[HSE06] Hf2Ir2BiSb (hafnium iridium bismuth antimonide) (P-4m2): energy of mixing from HfIrSb and HfIrBi in the F-43m structure = 2.271 meV/atom
[r²SCANh] Hf4Ir4BiSb3 (hafnium iridium bismuth antimonide) (P-43m): energy of mixing from HfIrSb and HfIrBi in the F-43m structure = 1.933 meV/atom